First-principles data

Rb2FBr (P4/mbm), +0.5% uniaxial strain along [100]; WC; elastic strain energy: 0.063 meV/atom; axial stress under uniaxial loading (tensile positive): 0.125 GPa
AlC$_2$CdZr$_4$ (P$\bar{6}$m2, hexagonal), -0.75% biaxial strain in the (0001) plane; PET-OMAD-S (machine-learned potential); elastic strain energy: 1.492 meV/atom; average in-plane normal stress (+ tensile, − compressive): -1.827 GPa
ilmenite-type CdO$_3$Sn, -1% biaxial strain in the (0001) plane; MACE-MPA-0 (machine-learned potential); elastic strain energy: 2.364 meV/atom; average in-plane normal stress (+ tensile, − compressive): -2.817 GPa
GeGa2Te4 (R3m), +0.8% biaxial strain in the (0001) plane; rev-vdW-DF2; elastic strain energy: 0.962 meV/atom; average in-plane normal stress (+ tensile, − compressive): 0.692 GPa
Mg4TeSe3 (R3m), -2% biaxial strain in the (0001) plane; RPBE; elastic strain energy: 5.746 meV/atom; average in-plane normal stress (+ tensile, − compressive): -1.571 GPa
wurtzite AlN (P6$_3$mc, hexagonal), -0.75% biaxial strain in the (0001) plane; DFT-PBE; elastic strain energy: 1.861 meV/atom; average in-plane normal stress (+ tensile, − compressive): -3.482 GPa
WO3 (Pm-3m), -1.6% biaxial strain in the (111) plane; PET-OMAD-S (machine-learned potential); elastic strain energy: 6.452 meV/atom; average in-plane normal stress (+ tensile, − compressive): -4.652 GPa
GeO$_8$Si$_3$ (Cmmm, orthorhombic), +2.4% biaxial strain in the (001) plane, other dimensions held; rigid-ion Morse (force field); elastic strain energy: 16.56 meV/atom; average in-plane normal stress (+ tensile, − compressive): 11.74 GPa
Al$_2$Mg$_3$N$_4$ (C2/c, monoclinic), +1.2% uniaxial strain along [100]; PET-OMAD-S (machine-learned potential); elastic strain energy: 0.572 meV/atom; axial stress under uniaxial loading (tensile positive): 1.380 GPa
ZrTiN2 (P4/mmm), +1% uniaxial strain along [001]; PET-OMat-S (machine-learned potential); elastic strain energy: 1.486 meV/atom; axial stress under uniaxial loading (tensile positive): 4.202 GPa
Cd$_2$S$_3$Zn (I$\bar{4}$m2, tetragonal), -3% biaxial strain in the (001) plane; DFT-PBE; elastic strain energy: 8.695 meV/atom; average in-plane normal stress (+ tensile, − compressive): -1.915 GPa
HfNi$_2$Sn$_2$Ti (Pmn2$_1$, orthorhombic), +4.5% biaxial strain in the (100) plane; PET-MAD-S 1.6 (machine-learned potential); elastic strain energy: 46.68 meV/atom; average in-plane normal stress (+ tensile, − compressive): 8.681 GPa